Computed values

Calculations on IrPtGa6 (space group P-6m2) (at 4 GPa) with PBEsol yield a mean density of states in a window of roughly ±0.2 eV centred on E_F of 0.345 states/eV per atom. With PBE, we obtain for CoNiAl5 (space group Cm) a mean density of states in a window of roughly ±0.2 eV centred on E_F of 0.516 states/eV per atom. Calculations on ordered ZnSiS1.5Te1.5 (space group C2/m) (+3% shear strain between [001] and [010]) with PBEsol yield a mean density of states in a window of roughly ±0.2 eV centred on E_F of 0.273 states/eV per atom, a strain energy per atom of 1.366 meV/atom and a shear stress τ of 0.659 GPa. With r²SCAN, we obtain for TiTaNb2N4 (space group P3m1) (+1.5% biaxial strain in the (0001) plane) a mean density of states in a window of roughly ±0.2 eV centred on E_F of 0.293 states/eV per atom, a strain energy per atom of 10.61 meV/atom and a mean in-plane normal stress in the tension-positive convention of 10.56 GPa.